First-principles data

crystal & space group & method & volume [Å³ per atom] \\
\hline
rhombohedral Cu4KSb2 & R-3m & DFT-r2SCAN & 20.6 \\
monoclinic HMn2O4 & P21/m & r2SCAN+rVV10 & 9.1 \\